r2SCAN meta-GGA predicts that the (10-11) surface of AlW2 (space group P-3m1) has a work function of 3.82 eV.
r2SCAN meta-GGA predicts that the (301) surface of InBe2Zr2 (space group P4/mbm) has a work function of 3.83 eV.
r2SCAN meta-GGA gives the (011) surface of RbAu3Ga2 (space group Pnma) a work function of 3.26 eV.
r2SCAN meta-GGA gives the (100) surface of BeCoTa4 (space group I422) (NM calculation) a work function of 4.10 eV.
r2SCAN meta-GGA predicts that the (101) surface of Zr5Si4 (space group P41212) has a work function of 4.37 eV.
r2SCAN meta-GGA gives the (110) surface of MoTa2Ti (space group F-43m) a work function of 4.62 eV.
r2SCAN+rVV10 predicts that the (10-12) surface of RuFe3Sc2 (space group P63/mmc) has a work function of 3.45 eV.
r2SCAN+D4 gives the (0001) surface of Ga2Se3 (space group R-3m) a work function of 6.07 eV.
r2SCAN meta-GGA predicts that the (11-23) surface of Al3ZnZr2 (space group R-3m) has a work function of 4.01 eV.
r2SCAN meta-GGA predicts that the (10-11) surface of Ti2Zr3Si3 (space group P63/mcm) has a work function of 3.39 eV.
r2SCAN+rVV10 gives the (11-20) surface of Hf2O (space group P-31m) a work function of 3.81 eV.
r2SCAN+U gives the (40-1) surface of VO2(B) (space group C2/m) a work function of 5.21 eV. When VO2 (P21/c) is measured, the work function is 4.81 eV.
r2SCAN meta-GGA gives the (11-20) surface of SnAg3Mg4 (space group R-3m) a work function of 3.98 eV.
r2SCAN meta-GGA predicts that the (100) surface of Pr3La (space group I4/mmm) has a work function of 2.68 eV.
r2SCAN meta-GGA gives the (106) surface of Mo5Ta7 (space group P4/mmm) a work function of 4.72 eV.
r2SCAN+rVV10 gives the (001) surface of BiScCa (space group I4/mmm) a work function of 2.16 eV.
r2SCAN meta-GGA predicts that the (105) surface of C11b NbSi2 has a work function of 4.35 eV. As measured, NbSi2 (P6222) has a work function of 4.18 eV (298 K).
r2SCAN meta-GGA predicts that the (40-3) surface of Hf4Cd2O (space group C2/m) has a work function of 4.28 eV.
r2SCAN meta-GGA gives the (0001) surface of InPd4Mn2Sb (space group R-3m) a work function of 4.83 eV.
r2SCAN meta-GGA predicts that the (201) surface of InY4Te3 (space group Cmmm) has a work function of 3.39 eV.
r2SCAN meta-GGA predicts that the (30-1) surface of Sc6GeS3 (space group P21/m) has a work function of 3.19 eV.
r2SCAN meta-GGA predicts that the (110) surface of Hf4TaOs5 (space group P4/mmm) has a work function of 4.62 eV.
r2SCAN+rVV10 predicts that the (010) surface of Ag8Cd4Ge3NbTe12Se4 (space group Cm) has a work function of 5.33 eV.
r2SCAN meta-GGA gives the (011) surface of MoCr2C (space group Cmcm) (no spin) a work function of 4.74 eV.
r2SCAN meta-GGA predicts that the (11-20) surface of Ir3ScB2 (space group P6/mmm) has a work function of 4.68 eV.
r2SCAN+rVV10 predicts that the (331) surface of VZn6 (space group Fm-3m) has a work function of 3.85 eV.
r2SCAN meta-GGA gives the (311) surface of Ti2WGa (space group Fm-3m) a work function of 3.76 eV.
r2SCAN meta-GGA predicts that the (101) surface of Cd4PdSr (space group Pmma) has a work function of 3.26 eV.
r2SCAN meta-GGA gives the (11-26) surface of Mo2NbTi2 (space group R-3m) a work function of 3.77 eV.
r2SCAN meta-GGA gives the (102) surface of VUC2 (space group Pnma) a work function of 2.91 eV.
r2SCAN meta-GGA predicts that the (112) surface of GaTaRh2 (space group I4/mmm) has a work function of 4.53 eV.
r2SCAN meta-GGA predicts that the (111) surface of SmNi2Sn2 (space group P4/nmm) (no spin) has a work function of 3.99 eV.